Calculated properties

When the etch step (*Si)2(*SiH)SiF + H2O2(g) → (*Si)(*SiH)SiF(OH) + *Si(OH) (H2O2 breaking the Si-Si back bond) on (2×1)-reconstructed Si(100) carrying one H on every dimer atom (1.18 nm² cell) is calculated with r2SCAN+rVV10, the length of the new Si-O bond in the product (shorter of two) is 1.67 Å and the length of the new Si-O bond in the product (longer of two) is 1.71 Å.
When the reaction O-H* + SiHCl3 → O-SiCl3* + H2 on a-SiO2 with a surface OH coverage of 4.1 per nm² (1.45 nm² cell) is calculated with r2SCAN+rVV10 (remark: one patch of a glass that a learned potential made; the slab has a lower form), the Si–O bond length of the newly formed bond in the product is 1.62 Å and the H–O bond length of the newly formed bond in the product is 0.96 Å.